Computed values

Within r2SCAN, an isolated W solute atom in discandium carbide (Sc$_{2}$C) in P$\bar{3}$m1, no. 164 is found to have a ΔH$_{sol}$(W on Sc site) of 0.72 eV, an E$_{sol}$(W_Sc) at the solubility limit of 0.74 eV, a W_Sc defect relaxation volume ΔV$_{rel}$ of -10.6 Å^3 and a W–vacancy binding energy for W on the Sc site of -0.78 eV.